Computed values

formula	space group	case	method	remark	result
elementary step *SiCl$_3$N(C(CH$_3$)(NCH$_3$))(CH$_3$) → *SiCl$_2$N(C(CH$_3$)(NCH$_3$))(CH$_3$) + *Cl over CoSi$_2$(111) (Si-terminated)	-	-	harmonic transition-state theory on r2SCAN+rVV10//rev-vdW-DF2	the same calculation in rev-vdW-DF2 missed its lab check on barriers; a lower, chelated state may have been missed; the saddle is mainly another motion than the bond's breaking	200 °C forward rate constant, log10(k/s⁻¹) 3.1; 300 °C forward rate constant, log10(k/s⁻¹) 4.9; 400 °C forward rate constant, log10(k/s⁻¹) 6.2
the gas-phase dissociative ionization e⁻ + MoF5(SMe) → MoF4(SMe)⁺ + F + 2 e⁻	-	-	B2GP-PLYP-D3(BJ)//ωB97X-D3(BJ)	not checked against measurements	thermodynamic threshold (T = 0 K) 12.30 eV
[TiO(C$_2$H$_2$O$_3$)(OH)$_2$]²⁻ dianion in the aqueous phase	-	distorted trigonal bipyramidal, singlet, ligand bound by 1 alcohol O and 1 carboxyl O; ligand, in any protonation state: glycolate	ωB97M-V/SMD//B3LYP-D4 with no outer waters	-	E$_{HOMO}$ -9.279 eV; energy of the lowest unoccupied molecular orbital (which may be diffuse) 0.931 eV; Gibbs energy of solvation in a continuum solvent -855.9 kJ/mol; molecular dipole moment referenced to the center of mass 3.33 D
Li–Os pair (neutral atoms, isolated)	-	lowest electronic state found, relative to the separate atoms	scalar-relativistic r2SCAN	not checked against measurements	interaction potential at an internuclear distance of 0.125 Å 9476.8 eV; interaction potential at an internuclear distance of 0.15 Å 6742.0 eV; interaction potential at an internuclear distance of 0.2 Å 3719.7 eV; interaction potential at an internuclear distance of 0.25 Å 2261.3 eV; interaction potential at an internuclear distance of 0.3 Å 1479.2 eV; interaction potential at an internuclear distance of 0.35 Å 1011.7 eV
pristine Al(111)	-	O atom (in Cl2MoO; bonded to Mo, and to Al of the surface) of the adsorbed product of the step MoO2Cl2 → MoOCl2* + O*, coverage 0.91 per nm²	r2SCAN+rVV10	the product may have lower forms	oxygen–molybdenum bond length 1.84 Å; interatomic distance of the O-Al bond (adsorbate to substrate) 1.79 Å; height h above the top non-H atom of the adsorbate-free slab 2.4 Å
H$_2$Se adsorbate on a clean TiN(100) substrate	-	coverage 0.86 per nm², intact	RPBE	the same calculation in r2SCAN+rVV10 missed its lab check; the program warned about an electronic state	binding energy to the surface (negative if bound) -0.07 eV
interstitial H$_2$ molecule in 2:1:3 amorphous In-Ga-Zn oxide (ratio In:Ga:Zn)	-	mean over sites beside voids	HSE06 (relaxed in HSE06) + transition-state theory with r2SCAN prefactors	a learned potential made the glass; not checked against measurements	log10 of the lowest-barrier hop rate per second for H$_2$ migration, charge 0, at 100 °C -1.7; log10 of the lowest-barrier hop rate per second for H$_2$ migration, charge 0, at 250 °C 2.3; log10 of the lowest-barrier hop rate per second for H$_2$ migration, charge 0, at 400 °C 4.6
WAl5	P6322	(10-12) surface, outer planes as cut: Al2/AlW/Al2/Al2 at depths of 0.0/0.5/1.0/1.5 Å	rev-vdW-DF2	not checked against measurements	work function φ 4.54 eV
NbAs (niobium arsenide)	I4$_1$md	free-standing 1.18 nm thick (001) film, 8 atomic layers, unlike faces with the top one Nb-terminated, with 8.3 H atoms/nm² adsorbed in an ordered layer on the top face	PBEsol on rescaled r2SCAN geometries	functionals differ widely on its moments	DOS at E$_F$ per conductor atom 0.615 states/(eV atom)
H at the coincidence-site interface formed by joining Mo(110) to Ru(0001)	-	most stable site, one solute atom per 1.05 nm², matched at 15:16 surface cells, rotated by 24.7°, Ru strained by 3% and 0.9%	r2SCAN meta-GGA	an idealized interface, with no sites tried inside the Ru	nearest Ru neighbor distance of the H solute 1.87 Å; nearest Mo neighbor distance of the H solute 2.02 Å; Bader partial charge of the H impurity atom -0.34 e; Voronoi cell volume of the H solute 8.7 Å^3
bare Cu(111)	-	reaction Ru(EtCp)2 → C14H17Ru* + H* (by C-H scission; Ru(EtCp)2 = bis(ethylcyclopentadienyl)ruthenium) at a full inhibitor layer of pyrrole (bound by pyrrole → C4H4N* + ½ H2; 4.0 per nm²), 1.48 nm² cell, gas at 10 Pa	transition-state theory on r2SCAN+rVV10	not checked against measurements; with estimated vibrations	Arrhenius activation energy referenced to the adsorbed state at 250 °C 1.82 eV; log10 of the prefactor of the reaction from the adsorbed state in s⁻¹ at 250 °C 13.9; log10 of the forward rate constant from the adsorbed state (s⁻¹) at 250 °C -3.6; log10 of the reaction probability per surface collision at 250 °C -13.2
product complex of the gas-phase reaction Ru(C2H5)Cp(CO)2 + Si(NH2)4 → Ru(NHSi(NH2)3)(C2H5)(CO)2 + CpH	-	singlet; second reactant: a molecular model of an amino group; surface modeled: silicon nitride	ωB97X-D3(BJ)	-	hydrogen–carbon distance for the bond that the reaction forms 1.10 Å; Mayer bond order (MBO) of the H–C bond created during the reaction 0.88
wurtzite gallium nitride	P6$_3$mc	H-vacancy pair (H$_{i}$–V$_{Ga}$), charge -2, Cs symmetry, local vibrational mode: the 2nd highest of 4, a bend or wag of H across its bond to N	r2SCAN meta-GGA	-	KE(defect H)/KE(mode) 0.90; fraction of the mode's kinetic energy on one N atom 1.03 Å from the defect H atom 0.08; polar angle θ of the displacement relative to c (defect H) 20 °
KRh$_2$P$_2$	I4/mmm	r2SCAN structure	LAK + Boltzmann transport with a constant mean free path	the same calculation in r2SCAN missed its lab check; so anisotropic that a polycrystal's value can lie far from the mean; numerically unsure, as it hardly conducts in one direction	apparent carrier concentration from the magnitude of the mean Hall coefficient at 295 K 1.36 ×10²² cm⁻³
bare Cu2O(111)	-	ordered monolayer of the thiol C6HF5S (R-SH → RS* + H*, R = pentafluorophenyl, H* on a surface anion)	optB88-vdW on rev-vdW-DF2 geometries	not checked against measurements; a non-stoichiometric surface may be more stable; a small difference, which magnifies errors; at one density or more, the molecules pull a cation off the surface, and may etch it; at one density or more, includes a rearrangement of the surface	reaction energy per additional molecule as coverage goes from 2.15 to 3.23 nm⁻² (negative if favourable) -2.3 eV
otherwise hydrogen-terminated 4H-SiC(000$\bar{1}$) surface with steps one bilayer high	-	reaction NH3(g) → NH2* + H* (dissociative adsorption) at two neighbouring atoms of a step's edge (bare Si and bare Si), 2.62 nm² cell	r2SCAN+rVV10	-	TS distance between the N and Si atoms that become bonded 1.87 Å; TS distance between the H and Si atoms that become bonded 2.07 Å; TS bond length of the N–H bond that is cleaved 1.19 Å; lower bound on the TS imaginary frequency 488 1/cm